Relaxed structures from a DFT study of interstitial C near the interface of amorphous Al2O3 on amorphous InGaZn4O7

They can include metastable forms and reference structures, such as a clean host or a free molecule. Learned potentials proposed many of the starting structures, and made any amorphous part.

A periodic cell (Al52CGa11In11O155Zn44, charge -4), relaxed in r2SCAN:
274
Lattice="11 0 0 0 11 0 0 0 25.5228" pbc="T T T"
Zn 3.345 4.285 0.131
O 5.313 3.878 0.204
O 8.543 7.833 0.211
Ga 6.633 0.608 0.268
Al 10.647 4.685 0.443
Zn 2.261 7.029 0.406
Zn 5.068 8.778 0.373
Zn 10.505 7.898 0.48
O 6.981 9.827 0.517
In 7.518 5.935 0.691
O 3.152 8.95 0.724
Zn 8.632 2.579 1.29
O 3.753 1.84 1.478
O 2.946 5.628 1.472
O 5.965 7.337 1.453
O 6.875 1.492 1.853
O 10.328 1.717 2.034
O 7.643 4.203 2.079
O 0.859 7.673 2.121
In 7.737 8.595 2.117
In 5.669 3.272 2.233
O 10.755 4.641 2.245
Zn 4.446 6.56 2.387
Zn 1.33 5.78 2.644
O 8.682 6.764 2.647
Zn 2.344 8.962 2.588
Zn 10.66 0.032 2.756
Ga 3.012 1.036 2.947
O 9.535 9.465 2.99
O 1.65 10.74 2.983
Zn 0.315 2.859 3.205
O 4.812 4.925 3.352
Zn 10.447 7.753 3.535
In 8.938 4.909 3.639
O 3.776 7.993 3.597
O 6.944 9.723 3.647
O 4.407 0.108 3.726
Zn 6.386 0.714 3.692
O 2.177 2.5 3.794
O 5.677 2.537 4.281
Zn 5.254 9.049 4.393
O 1.912 5.556 4.512
In 3.357 3.942 4.726
Ga 8.697 10.111 4.65
O 10.17 3.436 4.774
Zn 5.761 5.795 4.821
O 10.331 0.213 4.851
O 0.948 8.482 4.858
Zn 1.12 10.438 5.026
O 9.945 6.431 5.08
Zn 2.611 7.379 5.082
O 7.703 0.545 5.332
O 7.575 5.077 5.292
O 6.373 7.46 5.523
Zn 4.316 0.626 5.598
In 0.331 4.889 5.83
Zn 9.48 1.685 5.883
Ga 8.157 6.935 5.902
O 8.909 8.763 5.914
In 6.511 3.276 6.144
O 4.708 4.67 6.097
O 2.467 0.277 6.151
O 5.047 9.835 6.171
In 10.809 8.082 6.609
O 1.892 3.626 6.666
O 3.32 7.753 6.841
Zn 6.65 10.875 6.849
O 5.397 1.531 6.983
Zn 1.542 1.7 6.97
O 8.242 2.512 7.175
Zn 5.37 8.188 7.186
Zn 2.897 9.663 7.357
O 0.605 6.268 7.475
O 10.761 1.515 7.626
O 8.698 6.869 7.743
O 0.911 9.434 7.682
Zn 4.719 5.164 7.968
O 6.286 4.077 8.228
Zn 2.369 6.868 8.249
O 6.766 9.716 8.405
Zn 4.276 1.228 8.529
Zn 9.756 2.926 8.534
Ga 2.026 3.863 8.529
O 5.626 6.819 8.527
Zn 0.106 10.878 8.642
Zn 7.041 2.384 8.778
Zn 7.343 5.66 8.809
O 2.621 2.155 8.938
Zn 10.286 5.768 8.93
O 3.897 10.345 8.926
In 8.344 8.55 9.047
O 3.173 5.144 9.155
O 0.452 4.037 9.445
O 8.835 4.515 9.383
O 9.545 10.147 9.702
O 5.724 1.437 9.918
O 2.502 7.679 9.951
O 8.615 2.068 10.098
Zn 5.725 10.268 10.059
O 10.521 7.119 10.309
O 1.193 10.991 10.303
O 7.57 7.153 10.421
Zn 5.562 7.316 10.389
In 2.876 9.634 10.66
Ga 8.59 0.381 10.808
In 2.185 1.726 10.993
Ga 8.469 3.707 11.109
Ga 1.161 7.243 11.096
Zn 3.52 5.137 11.187
O 4.804 8.876 11.262
Ga 5.46 2.474 11.396
O 6.653 3.9 11.398
Zn 0.441 4.416 11.388
Zn 10.803 9.945 11.373
O 7.176 10.431 11.38
O 3.776 3.22 11.634
Zn 9.025 6.962 11.696
O 3.528 0.331 11.814
O 9.638 4.952 11.884
O 4.987 6.156 11.952
O 1.756 5.755 12.117
O 1.224 8.811 12.06
O 9.792 0.383 12.199
O 0.736 2.661 12.19
O 9.413 8.63 12.682
Zn 6.504 5.312 12.792
O 8.497 2.652 12.942
Zn 4.746 7.858 12.966
Zn 7.75 9.572 13.005
Ga 10.201 1.937 13.11
O 5.666 1.61 13.152
Al 4.14 0.538 13.422
O 8.016 6.221 13.661
Zn 0.041 8.573 13.69
Zn 9.689 5.298 13.822
O 3.047 7.523 13.92
Zn 4.307 3.265 13.963
Ga 7.131 2.406 14.141
Al 2.045 6.056 14.051
O 6.348 8.314 14.106
Zn 1.56 2.697 14.159
O 3.184 1.663 14.276
O 6.188 4.051 14.348
O 2.746 4.412 14.277
O 0.274 6.683 14.291
O 4.246 9.992 14.341
O 10.621 3.799 14.437
O 0.159 1.27 14.478
O 7.236 10.611 14.622
O 1.261 9.643 14.81
Al 7.56 7.307 15.002
Al 2.876 8.934 14.952
Al 5.802 9.745 15.261
Al 0.377 10.981 15.566
O 7.805 1.854 15.803
O 9.015 7.812 15.891
Al 8.146 0.143 16
O 4.359 5.637 16.048
O 9.739 10.395 16.002
Al 5.91 4.731 16.069
O 1.878 5.977 16.054
Al 0.255 6.692 16.107
O 4.611 3.187 16.175
Al 10.808 3.781 16.152
Al 3.016 4.348 16.171
O 6.801 6.345 16.246
O 1.527 3.208 16.295
O 5.339 0.143 16.574
O 3.195 8.465 16.603
O 10.153 5.424 16.667
O 6.346 8.85 16.693
O 7.43 4.135 16.977
Al 9.737 8.926 17.011
O 0.968 0.475 17.065
O 0.364 8.203 17.059
Al 4.858 1.754 17.181
O 9.881 2.847 17.248
Al 3.485 6.401 17.438
Al 7.968 2.514 17.546
Al 1.65 1.944 17.562
Al 8.564 5.353 17.582
O 7.742 10.91 17.725
Al 6.41 7.399 17.806
Al 1.949 8.671 17.85
O 3.302 1.496 18.008
O 3.088 4.635 17.974
Al 6.064 10.2 17.986
O 6.194 2.326 18.259
O 5.02 6.468 18.46
O 7.776 6.551 18.613
O 2.376 7.154 18.595
O 9.477 9.305 18.719
O 2.224 10.008 18.929
O 1.118 2.878 18.955
O 5.896 8.754 19.037
O 8.802 1.813 19.06
Al 10.211 3.006 19.093
O 9.169 4.51 19.101
Al 8.937 0.039 19.255
O 5.095 0.141 19.333
Al 3.314 0.343 19.387
Al 2.542 4.127 19.552
Al 5.828 2.939 19.88
O 6.498 4.582 20.128
O 1.108 5.247 20.062
Al 5.218 5.803 20.089
O 10.66 0.241 20.234
O 4.039 2.927 20.215
O 0.666 8.342 20.176
Al 9.916 8.387 20.179
Al 8.198 5.445 20.264
Al 1.945 6.929 20.306
Al 4.971 8.476 20.509
Al 1.127 10.116 20.5
O 7.714 10.547 20.459
O 3.575 5.454 20.591
O 9.202 6.895 20.656
Al 6.106 0.146 20.869
O 2.364 0.411 20.889
O 10.483 3.032 20.897
O 3.251 8.191 20.888
O 6.344 1.908 21.191
O 5.87 7.054 21.172
Al 0.546 4.308 21.425
O 5.136 9.831 21.549
Al 10.596 1.438 21.637
O 9.599 9.24 21.665
Al 3.799 2.721 22.012
O 2.217 3.688 21.953
O 1.824 6.577 22.109
O 8.958 1.14 22.189
O 8.612 5.13 22.166
Al 8.382 10.413 22.185
Al 9.031 6.85 22.427
O 0.929 10.026 22.424
Al 3.28 5.369 22.496
O 3.939 1.109 22.699
Al 2.951 8.036 22.685
O 6.695 0.068 22.762
Al 2.213 0.347 22.791
Al 7.37 1.758 22.799
O 4.614 4.126 22.769
O 0.879 1.703 22.891
O 0.061 4.615 23.091
O 4.206 6.838 23.08
Al 5.959 7.19 23.104
O 7.684 7.741 23.062
O 7.126 3.429 23.311
O 10.468 7.385 23.272
Al 10.546 9.227 23.343
Al 4.988 10.439 23.285
O 3.296 9.698 23.375
Al 8.83 4.025 23.68
Al 0.875 6.299 23.704
Al 1.452 3.396 23.807
O 8.917 9.918 23.854
Al 5.805 4.27 24.07
O 2.336 5.127 24.072
O 5.786 8.819 24.057
O 1.961 7.809 24.19
O 6.366 5.903 24.318
O 3.006 2.761 24.486
Al 7.675 8.879 24.537
O 7.771 1.382 24.561
O 2.13 0.319 24.828
C 8.937 2.258 24.866
Al 2.064 9.532 24.873
O 4.982 0.362 24.958
O 9.097 5.043 25.129
O 0.257 9.43 25.05
Al 3.501 1.326 25.319
Zn 10.715 1.503 25.261
O 0.586 3.339 25.378
O 0.409 6.194 25.485

A periodic cell (Al52CGa11In11O155Zn44, charge -3, net moment 1 μB), relaxed in r2SCAN:
274
Lattice="11 0 0 0 11 0 0 0 25.5228" pbc="T T T"
O 5.441 3.891 0.147
Zn 3.475 4.306 0.087
O 8.523 7.775 0.147
Ga 6.515 0.535 0.384
Al 10.633 4.582 0.445
Zn 5.047 8.676 0.383
Zn 2.172 7.012 0.455
Zn 10.464 7.845 0.516
O 6.991 9.784 0.53
In 7.537 5.851 0.713
O 3.145 8.926 0.74
O 2.967 5.593 1.425
O 5.972 7.26 1.426
O 3.738 1.826 1.494
Zn 8.601 2.401 1.573
O 6.712 1.422 1.954
O 7.652 4.106 2.136
O 0.885 7.608 2.102
In 7.744 8.525 2.116
O 10.793 4.573 2.234
In 5.643 3.258 2.262
O 10.181 1.736 2.419
Zn 4.437 6.541 2.388
O 8.685 6.666 2.541
Zn 2.348 8.944 2.625
Zn 1.364 5.694 2.652
Zn 10.654 10.994 2.786
Ga 3.009 1.007 2.973
O 9.549 9.397 2.991
O 1.635 10.721 2.984
Zn 0.356 2.852 3.342
O 4.826 4.918 3.349
Zn 10.508 7.736 3.555
O 3.788 7.967 3.595
O 6.956 9.657 3.645
O 4.386 0.047 3.739
In 8.964 4.875 3.662
Zn 6.334 0.666 3.763
O 2.206 2.47 3.837
O 5.523 2.529 4.352
Zn 5.258 9.024 4.416
O 1.959 5.522 4.508
Ga 8.682 10.074 4.654
In 3.42 3.889 4.758
Zn 5.771 5.799 4.823
O 10.316 0.131 4.931
O 10.192 3.468 4.873
O 0.986 8.46 4.853
O 9.951 6.43 5.04
Zn 2.644 7.343 5.096
Zn 1.126 10.423 5.068
O 7.672 0.522 5.309
O 7.581 5.067 5.295
O 6.384 7.455 5.539
Zn 4.325 0.644 5.608
In 0.377 4.919 5.848
Zn 9.489 1.656 5.894
Ga 8.166 6.919 5.918
O 8.906 8.74 5.932
O 4.725 4.704 6.117
O 2.481 0.296 6.154
In 6.505 3.28 6.17
O 5.041 9.836 6.181
In 10.821 8.104 6.61
O 1.922 3.634 6.683
O 3.34 7.749 6.846
Zn 6.65 10.874 6.865
O 5.41 1.526 7.014
Zn 1.548 1.712 6.975
O 8.234 2.478 7.172
Zn 5.394 8.191 7.203
Zn 2.935 9.668 7.347
O 0.614 6.294 7.475
O 10.773 1.529 7.636
O 0.936 9.464 7.652
O 8.711 6.851 7.753
Zn 4.731 5.173 7.987
O 6.292 4.071 8.245
Zn 2.385 6.878 8.255
O 6.772 9.699 8.405
Zn 4.274 1.23 8.546
Zn 9.749 2.925 8.53
Ga 2.04 3.869 8.544
O 5.639 6.821 8.541
Zn 0.119 10.884 8.639
Zn 7.041 2.368 8.783
Zn 7.347 5.656 8.825
Zn 10.288 5.775 8.928
O 3.908 10.345 8.934
O 2.631 2.166 8.962
In 8.358 8.544 9.05
O 3.181 5.155 9.167
O 0.46 4.061 9.44
O 8.845 4.509 9.378
O 9.556 10.149 9.695
O 5.725 1.433 9.93
O 2.503 7.692 9.952
O 8.619 2.068 10.1
Zn 5.731 10.268 10.058
O 10.519 7.137 10.299
O 1.197 10.997 10.303
O 7.574 7.152 10.425
Zn 5.569 7.332 10.396
In 2.881 9.644 10.666
Ga 8.598 0.38 10.802
In 2.183 1.731 11.003
Ga 8.476 3.711 11.106
Ga 1.157 7.258 11.089
Zn 3.522 5.154 11.185
O 4.806 8.887 11.27
Ga 5.469 2.482 11.394
O 6.66 3.909 11.39
Zn 0.442 4.43 11.38
Zn 10.81 9.954 11.369
O 7.187 10.425 11.37
O 3.789 3.239 11.663
Zn 9.03 6.973 11.695
O 3.522 0.342 11.826
O 9.641 4.966 11.876
O 4.985 6.169 11.954
O 1.754 5.772 12.115
O 1.224 8.819 12.064
O 9.792 0.384 12.203
O 0.734 2.676 12.183
O 9.41 8.634 12.691
Zn 6.511 5.328 12.772
O 8.503 2.668 12.94
Zn 4.741 7.867 12.966
Zn 7.753 9.586 13.002
O 5.67 1.616 13.147
Ga 10.202 1.944 13.1
Al 4.137 0.561 13.43
O 8.017 6.228 13.654
Zn 0.042 8.585 13.686
Zn 9.694 5.314 13.812
Zn 4.29 3.305 13.895
O 3.047 7.541 13.927
Al 2.042 6.078 14.034
Ga 7.123 2.43 14.126
Zn 1.558 2.727 14.149
O 6.34 8.326 14.107
O 3.187 1.698 14.277
O 6.172 4.071 14.325
O 2.737 4.44 14.281
O 0.284 6.699 14.303
O 10.631 3.823 14.428
O 4.234 10.014 14.35
O 0.169 1.301 14.475
O 7.223 10.626 14.616
O 1.257 9.656 14.814
Al 7.561 7.321 14.981
Al 2.871 8.95 14.958
Al 5.793 9.761 15.25
Al 0.384 0.008 15.552
O 7.793 1.879 15.792
O 9.006 7.84 15.873
Al 8.134 0.173 15.982
Al 5.898 4.744 16.043
O 4.364 5.67 16.037
O 9.733 10.437 15.967
Al 10.801 3.8 16.141
O 1.891 6.003 16.08
Al 0.268 6.706 16.116
O 4.613 3.219 16.17
Al 3.028 4.361 16.162
O 6.826 6.358 16.247
O 1.522 3.232 16.301
O 5.319 0.174 16.579
O 3.185 8.471 16.614
O 10.137 5.447 16.65
O 6.316 8.879 16.692
O 7.41 4.144 16.948
Al 9.75 8.964 16.951
O 0.974 0.472 17.067
O 0.363 8.225 17.068
Al 4.855 1.792 17.171
O 9.877 2.857 17.235
Al 3.449 6.444 17.397
Al 1.642 1.955 17.548
Al 7.956 2.539 17.535
Al 8.515 5.398 17.517
O 7.72 10.953 17.712
Al 6.366 7.435 17.788
Al 1.952 8.708 17.873
O 3.3 1.54 18.012
O 3.104 4.653 17.966
Al 6.042 10.238 17.98
O 6.193 2.344 18.267
O 4.974 6.525 18.455
O 7.714 6.568 18.596
O 2.36 7.171 18.601
O 9.488 9.387 18.645
O 1.11 2.88 18.956
O 5.893 8.797 19.038
O 2.278 10.05 18.952
O 8.799 1.841 19.063
Al 10.189 3.051 19.067
O 9.134 4.54 19.059
Al 8.904 0.071 19.212
O 5.104 0.187 19.367
Al 3.33 0.421 19.412
Al 2.541 4.12 19.514
Al 5.84 2.949 19.893
Al 9.996 8.468 20.042
O 6.475 4.603 20.097
O 1.125 5.231 20.057
Al 5.193 5.814 20.058
O 10.645 0.2 20.238
O 4.033 2.889 20.234
Al 8.175 5.575 20.154
O 0.722 8.401 20.154
Al 1.953 6.927 20.306
O 9.348 6.944 20.425
Al 4.962 8.496 20.497
Al 1.165 10.144 20.495
O 7.732 10.582 20.47
O 3.576 5.41 20.614
Al 6.114 0.166 20.898
O 2.34 0.464 20.918
O 10.469 3.027 20.891
O 3.258 8.167 20.915
O 5.846 7.063 21.146
O 6.362 1.94 21.246
Al 0.545 4.304 21.409
Al 10.601 1.413 21.59
O 9.542 9.109 21.633
O 5.141 9.837 21.561
Al 3.825 2.687 22.023
O 2.187 3.639 22.015
O 8.453 5.502 22.023
O 1.807 6.549 22.109
Al 9.036 7.25 22.165
Al 8.375 10.358 22.187
O 9.016 1.098 22.266
O 0.885 10.047 22.428
Al 3.293 5.331 22.506
O 3.937 1.082 22.721
Al 2.963 7.986 22.706
O 6.715 0.067 22.778
Al 2.231 0.297 22.818
Al 7.446 1.746 22.828
O 4.678 4.071 22.795
O 7.626 7.937 22.94
O 0.804 1.676 22.959
O 10.841 4.659 23.005
O 4.216 6.783 23.105
Al 5.976 7.195 23.06
O 10.434 7.403 23.25
O 7.453 3.455 23.31
Al 4.987 10.407 23.306
Al 8.935 4.525 23.392
Al 10.581 9.222 23.411
O 3.275 9.664 23.365
Al 0.827 6.314 23.695
Al 1.514 3.366 23.836
O 8.958 9.915 23.854
Al 5.98 4.249 24.01
O 2.26 5.081 24.045
O 5.745 8.796 24.082
O 6.515 5.895 24.203
O 1.95 7.771 24.201
O 3.037 2.751 24.527
Al 7.668 8.891 24.535
O 7.668 1.32 24.661
Zn 10.653 1.457 24.729
O 2.121 0.292 24.795
Al 2.075 9.499 24.903
O 4.932 0.311 24.98
O 9.062 4.821 25.13
O 0.273 9.387 25.095
C 8.834 1.754 25.292
O 0.487 3.234 25.268
Al 3.473 1.293 25.353
O 0.333 6.126 25.452

A periodic cell (Al52CGa11In11O155Zn44, charge -2), relaxed in r2SCAN:
274
Lattice="11 0 0 0 11 0 0 0 25.5228" pbc="T T T"
O 5.489 3.935 0.139
Zn 3.512 4.362 0.059
O 8.518 7.79 0.138
Zn 0.425 1.355 0.276
Ga 6.577 0.552 0.368
Al 10.613 4.599 0.404
Zn 2.186 7.014 0.437
Zn 5.049 8.691 0.399
Zn 10.457 7.889 0.485
O 6.925 9.751 0.563
In 7.499 5.826 0.686
O 3.149 8.875 0.77
O 2.959 5.595 1.424
O 5.955 7.23 1.411
O 3.92 1.874 1.635
Zn 8.654 2.244 1.748
O 6.881 1.353 2.049
O 10.471 1.524 1.991
O 7.723 3.963 2.096
O 0.867 7.602 2.086
In 7.723 8.476 2.116
O 10.8 4.496 2.185
In 5.678 3.187 2.282
Zn 4.445 6.499 2.389
O 8.604 6.58 2.493
Zn 1.344 5.677 2.624
Zn 2.376 8.895 2.669
Zn 10.783 10.848 2.9
Ga 3.072 0.962 3.043
O 9.546 9.34 2.986
O 1.722 10.677 3.017
Zn 0.363 2.793 3.249
O 4.862 4.869 3.337
In 8.939 4.839 3.64
Zn 10.535 7.706 3.571
O 3.805 7.904 3.625
O 6.972 9.587 3.679
Zn 6.373 0.607 3.803
O 2.2 2.44 3.805
O 4.452 10.98 3.762
O 5.496 2.474 4.401
Zn 5.247 8.997 4.444
O 1.938 5.477 4.48
O 10.177 3.355 4.74
In 3.417 3.864 4.737
Ga 8.675 10.01 4.651
Zn 5.76 5.783 4.826
O 10.322 0.13 4.86
O 0.979 8.409 4.853
O 9.942 6.362 5.005
Zn 2.632 7.286 5.105
O 7.699 0.462 5.346
O 7.575 5.034 5.285
Zn 1.077 10.35 5.325
Zn 4.394 0.669 5.618
O 6.387 7.423 5.562
In 0.353 4.833 5.808
Zn 9.479 1.622 5.897
Ga 8.164 6.879 5.921
O 8.938 8.686 5.915
O 4.709 4.688 6.111
O 2.553 0.336 6.151
In 6.503 3.272 6.179
O 5.037 9.815 6.215
In 10.819 8.013 6.625
O 1.925 3.619 6.671
O 3.34 7.734 6.84
Zn 6.667 10.829 6.902
Zn 1.577 1.7 7.001
O 5.468 1.497 7.065
O 8.246 2.482 7.157
Zn 5.425 8.164 7.226
Zn 3.023 9.668 7.315
O 0.907 9.582 7.416
O 0.623 6.231 7.458
O 10.775 1.518 7.598
O 8.732 6.836 7.751
Zn 4.726 5.143 7.987
O 6.289 4.05 8.241
Zn 2.406 6.834 8.236
O 6.783 9.629 8.414
Zn 9.749 2.909 8.517
Ga 2.033 3.866 8.534
Zn 4.278 1.222 8.563
O 5.633 6.783 8.552
Zn 0.118 10.87 8.618
Zn 7.032 2.34 8.771
Zn 7.342 5.634 8.838
O 2.63 2.16 8.948
Zn 10.287 5.743 8.928
O 3.917 10.336 8.94
In 8.386 8.509 9.095
O 3.175 5.147 9.169
O 0.455 4.035 9.436
O 8.84 4.489 9.369
O 9.572 10.14 9.678
O 5.727 1.41 9.944
O 2.425 7.733 9.889
O 8.613 2.051 10.074
Zn 5.736 10.244 10.059
O 10.483 7.145 10.27
O 1.202 10.983 10.266
O 7.567 7.116 10.434
Zn 5.567 7.309 10.401
In 2.884 9.634 10.67
Ga 8.606 0.372 10.793
In 2.175 1.721 10.993
Ga 8.467 3.691 11.095
Ga 1.125 7.265 11.064
Zn 3.51 5.134 11.198
O 4.799 8.867 11.264
O 7.21 10.383 11.344
Ga 5.461 2.479 11.392
O 6.649 3.907 11.369
Zn 0.44 4.419 11.376
Zn 10.821 9.975 11.377
O 3.774 3.219 11.64
Zn 9.02 6.961 11.716
O 3.497 0.328 11.835
O 9.637 4.95 11.862
O 4.972 6.157 11.954
O 1.74 5.78 12.08
O 1.218 8.816 12.055
O 9.803 0.403 12.187
O 0.741 2.672 12.18
O 9.413 8.637 12.68
Zn 6.505 5.318 12.76
O 8.481 2.647 12.903
Zn 4.748 7.857 12.971
Zn 7.759 9.589 13.005
O 5.661 1.613 13.138
Ga 10.197 1.965 13.112
Al 4.133 0.552 13.431
O 8.014 6.229 13.631
Zn 0.041 8.586 13.683
Zn 9.684 5.295 13.798
Zn 4.292 3.296 13.925
O 3.036 7.536 13.898
Al 2.027 6.077 14.015
Ga 7.118 2.43 14.111
Zn 1.567 2.701 14.146
O 6.346 8.331 14.107
O 3.197 1.686 14.295
O 6.175 4.073 14.317
O 2.719 4.435 14.252
O 0.258 6.678 14.263
O 4.237 10.002 14.35
O 0.187 1.27 14.447
O 10.563 3.764 14.411
O 7.222 10.639 14.605
O 1.258 9.639 14.833
Al 2.875 8.932 14.946
Al 7.568 7.315 14.969
Al 5.8 9.765 15.25
Al 0.38 0.001 15.556
O 7.796 1.894 15.773
O 9.03 7.817 15.854
Al 8.137 0.188 15.971
Al 5.89 4.759 16.035
O 4.349 5.681 16.007
O 1.862 6.011 16.041
O 9.724 10.426 15.954
O 4.602 3.239 16.148
Al 10.767 3.781 16.125
Al 2.999 4.389 16.139
Al 0.226 6.702 16.079
O 6.809 6.372 16.231
O 1.498 3.247 16.276
O 5.314 0.179 16.572
O 10.119 5.429 16.621
O 3.193 8.422 16.596
O 6.364 8.905 16.698
Al 9.736 8.96 16.947
O 7.403 4.155 16.952
O 0.936 0.507 17.07
Al 4.848 1.808 17.14
O 0.345 8.206 17.058
O 9.86 2.855 17.249
Al 3.461 6.463 17.379
Al 1.621 1.986 17.537
Al 7.943 2.538 17.53
Al 8.517 5.398 17.52
O 7.718 0.013 17.708
Al 6.362 7.449 17.779
Al 1.937 8.663 17.833
O 3.084 4.679 17.939
O 3.288 1.557 17.969
Al 6.054 10.259 17.979
O 6.173 2.365 18.246
O 4.982 6.518 18.433
O 7.721 6.595 18.575
O 2.38 7.17 18.611
O 9.456 9.415 18.632
O 1.103 2.92 18.944
O 2.269 10.026 18.864
O 5.836 8.816 19.032
O 8.767 1.884 19.093
Al 10.177 3.069 19.085
O 9.146 4.576 19.076
Al 8.892 0.112 19.218
O 5.099 0.204 19.348
Al 3.332 0.381 19.298
Al 2.517 4.164 19.488
Al 5.837 3.005 19.857
Al 9.968 8.518 20.041
O 6.466 4.659 20.1
O 1.111 5.262 20.068
Al 8.168 5.623 20.147
Al 5.173 5.862 20.061
O 0.692 8.409 20.106
O 10.654 0.219 20.198
O 4.032 2.99 20.196
Al 1.946 6.951 20.314
O 9.304 7.01 20.432
Al 1.156 10.14 20.398
Al 4.911 8.564 20.513
O 7.697 10.602 20.466
O 3.544 5.497 20.624
O 2.362 0.453 20.79
Al 6.084 0.212 20.897
O 10.493 3.025 20.91
O 3.195 8.267 20.95
O 6.339 1.99 21.218
O 5.79 7.128 21.156
Al 0.539 4.328 21.416
Al 10.653 1.403 21.608
O 9.533 9.165 21.649
O 5.077 9.911 21.587
Al 3.835 2.762 21.966
O 2.186 3.683 22.024
O 8.424 5.571 22.019
O 1.77 6.604 22.129
O 9.039 1.109 22.208
Al 9.005 7.311 22.17
Al 8.342 10.399 22.189
O 0.891 10.064 22.348
Al 3.255 5.398 22.521
Al 2.254 0.328 22.592
O 3.896 1.162 22.689
Al 2.889 8.084 22.739
O 6.698 0.131 22.784
Al 7.483 1.813 22.766
O 4.641 4.129 22.808
O 0.942 1.633 22.916
O 7.59 8.011 22.934
O 10.804 4.708 22.995
O 4.156 6.873 23.126
Al 5.926 7.27 23.055
O 7.434 3.536 23.257
O 10.4 7.464 23.27
Al 4.969 10.49 23.342
Al 8.926 4.586 23.361
Al 10.566 9.295 23.383
O 3.166 9.842 23.459
Al 0.791 6.348 23.692
Al 1.524 3.297 23.821
O 8.919 9.989 23.877
Al 5.972 4.31 23.981
O 2.232 5.085 24.055
O 5.692 8.861 24.071
O 6.481 5.962 24.181
O 1.892 7.849 24.228
Al 7.646 8.918 24.546
C 7.883 1.499 24.716
O 3.007 2.737 24.651
O 4.906 0.339 25.019
Al 2.048 9.578 25.017
O 9.031 4.793 25.116
O 0.234 9.505 25.085
O 0.438 3.212 25.236
O 8.918 1.925 25.296
O 2.057 0.355 25.416
O 0.303 6.146 25.443
Al 3.533 1.339 25.518
